InGaZnO$_4$ (amorphous, quench rate = 270 K/ps), Zn atom (bonded to 5 O at 1.92 to 2.13 Å), sample 3, generated by quenching, no defect introduced by HSE06 on r2SCAN geometries (remark: such values missed their lab check; a learned potential made the glass) → ⁶⁷Zn C_Q -25.1 MHz